Computed values

Ge(111) with one Cl bonded to every outermost Ge atom, etch step (*Ge)2GeCl2 → the surface without it + GeCl2(g) (GeCl2 leaving; once the site has reacted with 1 HCl), in-plane supercell area: 1.25 nm2 / RPBE//r²SCAN+rVV10 (remark: r2SCAN+rVV10 missed its lab check on desorption; includes the strain of a crowded layer) / ΔE_rxn including desorption of the products: -0.92 eV / desorption energy of the gaseous reaction product: -0.53 eV